First-principles data

| formula | space group | case | functional | remark | calculated smallest valence-to-conduction band gap at the same k-point [eV] |
|---|---|---|---|---|---|
| Ba2MgP2 | Cmc21 | (100) surface, 6.6 Å film | DFT-PBEsol | doubtful: the gap is so narrow that the bands may be crossed or inverted | 0.206 |
| (100)-oriented Cd₅SSe₄ surface | I4̄m2, tetragonal | 4.3 Å film | HISS | - | 3.120 |
| (010)-oriented Cd₂BaCs₂Te₄ surface | C2/m, monoclinic | 9.4 Å film | DFT-PBEsol | - | 1.083 |
| Ga4GeSb2Te | I-42m | (100) surface, 12.1 Å film | DFT-r2SCAN | - | 0.618 |